Simulation summary

With RPBE ΔSCF on r2SCAN+rVV10 geometries, we obtain for a surface W atom (bonded to 10 W, and to N and Si of the adsorbate; 0.1 Å above the adsorbate-free surface's top heavy atom) beside reacted SiH3(NiPr2) (split into C6H16NSi (on W) and H (on W)) on clean W(110) (0.88 nm⁻² coverage) (remark: its lab check passed, but had no case like this; other products may be lower) an E$_B$(W 4f7/2) (E$_F$ = 0, calibrated to one experimental line) of 31.29 eV and a ΔE$_B$(W 4f7/2) relative to the substrate line of -0.10 eV.